Q: What does PBEsol give for O₆SiSnZn₂ (space group R3)?
A: The ΔE_f is -1.89 eV atom⁻¹.

Q: What does LDA give for cubic GeSe (remark: doubtful: it includes the strain energy of another functional's geometry)?
A: The ΔE_f is -0.22 eV atom⁻¹.
Experimentally, GeSe (Pnma) has a formation enthalpy of -50.3 kJ/mol (298.15 K, fluorine combustion calorimetry).